According to LDA, Sr5MgO6 (space group C2/m) (+3% biaxial strain in the (100) plane, other dimensions held) has an energy relative to the unstrained cell of 20.86 meV/atom and a mean in-plane stress, positive in tension of 6.859 GPa.
According to PET-MAD-S 1.6 (machine-learned potential), ordered Y2Hf0.5Zr0.5N3 (space group C2/m) (-1.2% (001) biaxial strain) has an energy relative to the unstrained cell of 4.779 meV/atom and a mean in-plane stress, positive in tension of -4.814 GPa.